Computed values

| Compound | Symmetry | Case | Method | Remark | Result |
|---|---|---|---|---|---|
| HfO2 | Pca21 | Al on Hf's site, charge +1, spin 1, about C1 symmetry, nucleus: Hf with 7 O at 2.08 to 2.22 Å, 2.16 Å from the atom with the most spin | PBEsol on HSE06 geometries | a lower, rearranged state exists; the electron may be partly the host's own; the isotropic part lacks core polarization | ¹⁷⁷Hf isotropic hyperfine parameter a_iso -7.41 MHz; dipolar ¹⁷⁷Hf hyperfine coupling constant T (A∥ = a_iso + 2T) -0.30 MHz |
| fcc Cu(001)/O (3.5 atoms/nm²)/fcc Cu(001) interface | - | written bottom/top, parallel close-packed rows | r2SCAN meta-GGA | an idealized interface | net areal charge of the O from Bader (QTAIM) partitioning -3.8 e/nm² |